Calculated properties

Sb2GaAs3 (P3m1) by DFT (PBEsol) → density 5.079 g/cm³, mean distance to the nearest neighbour 2.592 Å, lattice constant a 3.922 Å, lattice constant c 26.41 Å, mean distance from the Sb site to its 4 nearest neighbours 2.889 Å
ordered Si0.5Ge0.5 (P2_1) by PET-OMat-S (machine-learned potential) → shear modulus (Hill average) 47.55 GPa, Young's modulus (Hill average) 112.5 GPa, Poisson's ratio (Hill average) 0.183, Vickers hardness (empirical estimate) 7.181 GPa, longitudinal speed of sound in a polycrystal 5.391 km/s, transverse speed of sound in a polycrystal 3.357 km/s
3R-MoSSe (R3m) by PBE+D3(BJ) → volume 18.3 Å³/atom
ordered Zr0.5Ti0.5O2 (R-3m), external pressure of 1.5 GPa by DFT (PBEsol) → change in volume -0.566 %
bromine trifluoride (BrF3) (Cmc2_1), uniaxially strained by +2% along [001] by DFT-LDA → electron effective mass 1.45 m_e
HgSnGeO (R3m) by DFT (PBE) → calculated band gap 0.00 eV
Ti2Si3C5 (P3m1), uniaxially strained by -0.5% along [0001] by DFT (PBE) (remark: doubtful) → hole mass (harmonic mean over directions) 1.827 m_e
Na4OI2 (I4/mmm) by DFT (PBEsol) → formation energy -1.37 eV/atom